* α-cristobalite SiO2(101) with 4.9 single silanols per nm², surface Si atom (bonded to 3 O, and to N of the adsorbate; 1.4 Å below the adsorbate-free surface's top heavy atom) beside the adsorbed product of the step OH* + aniline → NHPh* + H2O, coverage 0.61 per nm²: PBEsol ΔSCF on r2SCAN+rVV10 geometries (remark: its lab check passed, but had no case like this; the product may have lower forms) core-level Si 2p3/2 binding energy (from the vacuum level of the adsorbate-free surface, calibrated to one measured line) 108.04 eV, core-level Si 2p3/2 binding-energy shift (relative to the substrate's own line) -0.36 eV
* Si(100)-2×1 surface saturated with H–Si–Si–OH dimers, all oriented the same way within a row: PBEsol ΔSCF on r2SCAN+rVV10 geometries core-level Si 2p3/2 binding energy (interior line, about 6 Å deep, from the vacuum level, calibrated to one measured line) 103.71 eV
* pristine (010) facet of Pnma NiSi (smallest lattice constant b), surface Si atom (bonded to 4 Ni and Si, and to F of the adsorbate; 0.1 Å above the adsorbate-free surface's top heavy atom) beside reacted CH2F2 (split into CH2F (on Si) and F (on Si)), surface coverage 0.89 nm⁻²: r2SCAN ΔSCF on r2SCAN+rVV10 geometries (remark: its lab check passed, but had no case like this; the thin slab distorts; the surface is metastable, as it has a lower form; other products may be lower) core-level Si 2p3/2 binding energy (from the Fermi level, calibrated to one measured line) 100.05 eV, core-level Si 2p3/2 binding-energy shift (relative to the substrate's own line) 0.49 eV, initial-state part of the Si 2p3/2 shift (relative to the substrate's own line) 0.21 eV, final-state (screening) part of the Si 2p3/2 shift (relative to the substrate's own line) 0.28 eV
* bare β-Si3N4(0001), surface Si atom (bonded to 3 N, and to Cl of the adsorbate; 0.2 Å below the adsorbate-free surface's top heavy atom) beside reacted SiCl4 (split into Cl3Si (on N and Si) and Cl (on Si)), coverage 0.67 per nm²: PBEsol ΔSCF on r2SCAN+rVV10 geometries (remark: its lab check passed, but had no case like this; the surface is metastable, as it has a lower form; other products may be lower) core-level Si 2p3/2 binding energy (from the vacuum level of the adsorbate-free surface, calibrated to one measured line) 107.86 eV, core-level Si 2p3/2 binding-energy shift (relative to the substrate's own line) 1.13 eV
* CoSi2(111) without adsorbates, its outer trilayer consisting of one Co plane between two Si planes, surface Si atom (bonded to 3 Co and 3 Si, and to C of the adsorbate; 0.6 Å above the adsorbate-free surface's top heavy atom) beside intact adsorbed acetone, surface coverage 0.91 nm⁻²: RPBE ΔSCF on r2SCAN+rVV10 geometries (remark: its lab check passed, but had no case like this; a bond of the surface opens) core-level Si 2p3/2 binding energy (from the Fermi level, calibrated to one measured line) 99.40 eV, core-level Si 2p3/2 binding-energy shift (relative to the substrate's own line) -0.09 eV